When Ba2MgSe2I2 (I4/mmm) is calculated with r²SCAN (remark: without LO-TO splitting), the maximum zone-center phonon frequency (no LO-TO splitting) is 282 1/cm. When Mg2BeO3 (Cc) is calculated with r²SCAN, the theoretical minimum direct band gap is 4.961 eV. When Ba4Tl3InBi4 (Cm) is calculated with GGA-PBEsol, the volume is 39 Å^3/atom. We ran CHGNet 0.3.0 (machine-learned potential) on Sn5GeSi3C3 (Cm) ((010) plane strained biaxially by -1%) and found that its strain energy is 1.357 meV/atom and its mean in-plane normal stress in the tension-positive convention is -1.219 GPa. We ran LDA on SbGa3N2As2 (P3m1) and found that its volume is 17 Å^3/atom. When Ti2Pt2Ni2InAl (P-4m2) (-1% uniaxial deformation along [001]) is calculated with GGA-PBEsol, the volume is 14 Å^3/atom. When NaAlSiSe4 (I-4) (at the lattice parameters of AgAlSiSe4) is calculated with HSE12 (remark: without LO-TO splitting), the maximum zone-center phonon frequency (no LO-TO splitting) is 448 1/cm. We ran LAK on PdCoO2 delafossite (under uniaxial strain of +1.5% in the [0001] direction, other dimensions fixed) and found that its average DOS within approximately ±0.2 eV of the Fermi level is 0.135 states/eV per atom.